{"compound": "AsP", "system": "Ge substituting for As in a sheet, 12.5% Ge", "method": "DFT-r2SCAN", "total magnetization of the cell [μ_B]": 1, "maximum atom-resolved spin moment [μ_B]": 0.202}
{"compound": "(111)-oriented cubic In3Sn surface", "space_group": "Pm-3m", "system": "10.8-Å-thick slab", "method": "DFT-HSE06", "E_vac − EF [eV]": 3.7}
{"compound": "trigonal In2AlAs3", "space_group": "P-3m1", "system": "neutral O interstitial defect, 24-site supercell", "method": "DFT-PBEsol", "density of states within about 0.4 eV of the Fermi energy [states/eV per atom]": 0.375}
{"compound": "tetragonal FeWO4Cl", "space_group": "P4/nmm", "system": "2D form, 2 monolayers", "method": "DFT-r2SCAN", "remark": "not the ground state", "maximum atom-resolved spin moment [μ_B]": 4.068}
{"compound": "(110)-oriented orthorhombic HfTiNbSi6 surface", "space_group": "Imm2", "system": "9.1-Å-thick slab", "method": "DFT (LDA)", "E_vac − EF [eV]": 4.1}
{"compound": "marcasite ruthenium diphosphide", "method": "DFT-PBEsol", "enthalpy of formation [eV per atom]": -0.7}
{"compound": "orthorhombic LiLaSn2", "space_group": "Cmcm", "method": "r²SCAN+SOC", "density of states within about 0.2 eV of the Fermi energy [states/eV per atom]": 0.280}
{"compound": "rhombohedral MgY3Sc3Se8", "space_group": "R-3m", "method": "DFT-HSE06", "density of states within about 0.4 eV of the Fermi energy [states/eV per atom]": 0.244}
{"compound": "Ta4Nb", "space_group": "I4/m", "system": "(001) surface, 9.8 Å film", "method": "HISS", "remark": "doubtful: it includes the strain energy of another functional's geometry", "γ_surf [J/m^2]": 2.7}
{"compound": "orthorhombic strontium metasilicate", "space_group": "Pna21", "method": "DFT (LDA)", "theoretical lowest direct bandgap [eV]": 4.309}
{"compound": "(111)-oriented CaF2-type uranium dinitride surface", "system": "18.1-Å-thick slab", "method": "DFT-PBEsol", "γ_surf [J/m^2]": 1.2}
{"compound": "monoclinic La2Ag3Cu2", "space_group": "C2/m", "system": "neutral N interstitial defect, 28 atoms per supercell, pure elements as reference", "method": "DFT-HSE06", "remark": "doubtful: it includes the strain energy of another functional's geometry", "E_f [eV]": -1.0}
{"compound": "monoclinic ZrSc2Ir6Co3", "space_group": "C2/m", "method": "DFT-r2SCAN", "theoretical density [g/cm^3]": 14.14, "mean nearest-neighbour (NN) spacing [angstrom]": 2.718, "lattice parameter a [angstrom]": 9.337, "b-axis lattice constant [angstrom]": 5.642, "unit cell dimension c [angstrom]": 6.754, "β (conventional cell) [deg]": 93.79}
{"compound": "tetragonal Y2Au3Zn4Al", "space_group": "P-4m2", "system": "Ag on the Zn site (site 3 of 3), 1/16 substitution", "method": "DFT-PBEsol", "remark": "doubtful", "substitution energy E_sub [eV]": 0.5}
{"compound": "monoclinic PdNiGe2", "space_group": "P21/m", "method": "OFR2", "remark": "doubtful: it includes the strain energy of another functional's geometry", "enthalpy of formation [eV per atom]": -0.4}
{"compound": "tetragonal ScAsS", "space_group": "P4/nmm", "method": "HISS", "theoretical Eg [eV]": 0.0}
{"compound": "Ba2In3Bi2", "space_group": "C2/m", "system": "(100) surface, 11.5 Å film", "method": "DFT-PBEsol", "E_vac − EF [eV]": 3.3}
{"compound": "monoclinic Mg2Nb16C9", "space_group": "C2/m", "system": "closely spaced impurity pair", "method": "DFT-r2SCAN", "minimum Mg–Mg separation [angstrom]": 3.033}
{"compound": "cubic ZrAgZn2", "space_group": "Fm-3m", "method": "TM", "density of states within about 0.2 eV of the Fermi energy [states/eV per atom]": 0.450, "average vF [10⁵ m/s]": 5.109}
{"compound": "(100)-oriented tetragonal Co3Pt4Ni surface", "space_group": "I4/mmm", "system": "3.8-Å-thick slab", "method": "DFT-r2SCAN", "magnetic moment per atom [μB/atom]": 1.2}
{"compound": "Y2Zr2O7", "space_group": "C2/m", "system": "(010) surface, 9.4 Å film", "method": "r²SCAN+D3(BJ)-ATM", "γ_surf [J/m^2]": 1.4}
{"compound": "MgLa2N2", "space_group": "I4/mmm", "system": "(101) surface, 10.8 Å film", "method": "DFT-PBEsol", "theoretical Eg [eV]": 0.0}
{"compound": "chalcopyrite zinc tin diarsenide", "system": "Bi on the Sn site, 1/8 substitution", "method": "DFT-PBEsol", "substitution energy E_sub [eV]": 1.0}
{"compound": "Sc2Co2Zn", "system": "(100) slab, thickness: approx. 10 Å, indexing: ordered cell, substitution: Mn for outermost Co", "method": "DFT-HSE06", "magnetic moment per atom [μB/atom]": 0.7}